Simulation summary

Within HSE06, the (10-10) facet of CoPt intermetallic (P-3m1) (9.2 Å thick film) (remark: doubtful: the cells may differ in a second way, such as a distortion that only some of them made, so their differences needn't come from the stated change) is found to have a work function of 5.2 eV.
ZrCr3Mo3P4 (zirconium chromium molybdenum phosphide) (P-6m2) was studied in r2SCAN, where its net magnetic moment equals 0.7 μB per atom.
A neutral missing W atom in CoNiW2P4 (cobalt nickel tungsten phosphide) (P-3m1) (pure-element reservoirs, 32-atom supercell) was studied in LDA (remark: doubtful: it includes the strain energy of another functional's geometry), where its formation energy equals 2.9 eV.
AuSnSb (P213) was studied in PET-OMat-S (machine-learned potential), where its volume equals 26 Å³ per atom.
Ru5Ni3 intermetallic (P3m1) was studied in SevenNet-l3i5 (machine-learned potential), where its lowest optical phonon at the zone centre (negative if imaginary) equals 41.73 cm⁻¹.
La4BiAsPTe (P2/m) was studied in OFR2 (remark: doubtful: it includes the strain energy of another functional's geometry), where its energy of mixing from La4BiAs2Te and La4BiP2Te in the P2/m structure equals 0.359 meV/atom.
Within PBEsol, Zn2GaNO2 (Cmc2_1) is found to have a calculated band gap of 1.1 eV.
Within MACE-MPA-0 (machine-learned potential), Ba5BiSbO2 (Cm) is found to have a bulk modulus of 27 GPa.